## Sc4As3Te in Cmmm, No. 65
r2SCAN results
rms displacement along one axis at 298 K (Sc): 0.086 Å
rms displacement along one axis at 298 K (As): 0.076 Å
rms displacement along one axis at 298 K (Te): 0.076 Å